DFT results

α-MnAs, transition: Curie / r2SCAN linear response / T$_C$^MFA (linear response): 783 K / Weiss constant θ from linear-response J$_{ij}$: 783 K / energy width of the spin-wave dispersion from a linear-response (LR) calculation: 151 meV / spin wave stiffness coefficient calculated by the linear-response method: 582 meV Å²; vs experiment: Curie-Weiss temperature = 293 K (NiAs type, magnetic susceptibility)
OsCrSr$_2$O$_6$ (#87), transition: Curie / r2SCAN linear response, mean field / T$_C$^MFA (linear response): 794 K
Co$_2$Fe$_3$Y (#65), transition: Curie / r2SCAN linear response, mean field / T$_C$^MFA (linear response): 2399 K
XA-type CoFe$_2$Si, transition: Curie / PBE linear response, mean field / T$_C$^MFA (linear response): 1379 K
CsCoFeO4 (I-4), transition: Curie / r2SCAN linear response, mean field / T$_C$^MFA (linear response): 2415 K
Fe$_8$As (#148), transition: Curie / r2SCAN linear response, mean field / T$_C$^MFA (linear response): 2150 K
CuCrF6 (R-3), transition: Curie / PBE+U linear response, mean field / T$_C$^MFA (linear response): 525 K
L21 MnCo$_2$Sb, transition: Curie / PBE linear response, mean field / T$_C$^MFA (linear response): 1345 K
NiCoSe2 (P-3m1), transition: Curie / r2SCAN linear response, mean field / T$_C$^MFA (linear response): 249 K
Co$_9$H (#139), transition: Curie / PBE linear response, mean field / T$_C$^MFA (linear response): 1803 K
tetragonal Heusler GaMnPt$_2$, transition: Curie / PBE linear response, mean field / T$_C$^MFA (linear response): 506 K
Mn2ZnGa (P4/mmm), transition: Curie / PBE linear response, mean field / T$_C$^MFA (linear response): 512 K
Eu$_2$NBr (#194), transition: Curie / the spins' linear response (PBE+U, then mean field) / T$_C$^MFA (linear response): 120 K / Weiss constant θ from linear-response J$_{ij}$: 120 K
AuFeF$_6$ (#225), transition: Curie / PBE+U linear response, mean field / T$_C$^MFA (linear response): 906 K
Fe$_3$Mn$_6$Se$_{10}$ (#21), transition: Curie / r2SCAN linear response, mean field / T$_C$^MFA (linear response): 678 K
TcReCa$_2$O$_6$ (#14), transition: Curie / r2SCAN linear response, mean field / T$_C$^MFA (linear response): 920 K
Al$_8$Fe$_4$Li (#139), transition: Curie / r2SCAN linear response / T$_C$^MFA (linear response): 851 K / Weiss constant θ from linear-response J$_{ij}$: 851 K / energy width of the spin-wave dispersion from a linear-response (LR) calculation: 616 meV